Compound; Symmetry; System; Method; Remark; Result
Au₅Ag; P6̄m2; Ga incorporated on the Au sublattice (Ga(Au)) (site 3 of 3), Ga doping level: 20%; r2SCAN; -; "cell parameter a 2.949 Å; cell length c 13.76 Å; average distance from the impurity site to the 12 nearest atoms 2.839 Å; volume change per atom -1.228 %"
Cu₄Zn₈Sn; C2/m; Cd incorporated on the Zn sublattice (Cd(Zn)) (14-fold site), site fraction 1/16; r2SCAN; -; "cell parameter a 10.06 Å; b 8.683 Å; cell length c 5.013 Å; average distance from the impurity site to the 14 nearest atoms 2.887 Å; volume change per atom 1.742 %"
Mg₂ZnO₃; P4/mmm; Cd incorporated on the Zn sublattice (Cd(Zn)), site fraction 1/8; r2SCAN; -; "cell parameter a 3.006 Å; cell length c 12.75 Å; average distance from the impurity site to the 6 nearest atoms 2.232 Å; volume change per atom 1.886 %"
α-V2O5; Pmmn; Te substituting for V, 1 in 8; r2SCAN; doubtful; "cell parameter a 3.613 Å; b 11.64 Å; cell length c 4.204 Å; volume change per atom -0.852 %"
Mg₂HgZn₂Te₅; Imm2; -; HSE06; -; "cell parameter a 4.488 Å; b 22.41 Å; cell length c 6.379 Å; density 5.269 g/cc; average nearest-neighbor distance 2.710 Å; minimum distance between any two atoms 2.662 Å"
Hf₅Si₄; P4₁2₁2; Ta incorporated on the Hf sublattice (Ta(Hf)) (6-fold site), site fraction 1/20; r2SCAN; -; "cell parameter a 7.016 Å; cell length c 12.82 Å; average distance from the impurity site to the 6 nearest atoms 2.625 Å; volume change per atom -0.756 %"
Ta₂W₂S₇Te; P1; vanadium incorporated on the Ta sublattice (4-fold site), site fraction 1/4; r2SCAN+D3(BJ); -; "cell parameter a 3.242 Å; b 5.683 Å; cell length c 13.05 Å; average distance from the impurity site to the 4 nearest atoms 2.365 Å; volume change per atom -0.839 %"
ordered Sr₀.₃₇₅Ca₀.₆₂₅; Cmmm; Na incorporated on the Ca sublattice (Na(Ca)) (site 2 of 3), site fraction 1/20; r2SCAN; -; "cell parameter a 11.50 Å; b 11.62 Å; cell length c 5.727 Å; average distance from the impurity site to the 12 nearest atoms 4.071 Å; volume change per atom -0.173 %"